First-principles data

According to DFT-PBEsol, orthorhombic Mn1 Pt1 Te2 (Pmma, #51) has an average volume per atom of 20.6 Å³/atom.
According to MACE-MPA-0 (machine-learned potential), monoclinic Co1 Cu1 Ge1 Si1 (Pm, #6) has an average volume per atom of 13.3 Å³/atom.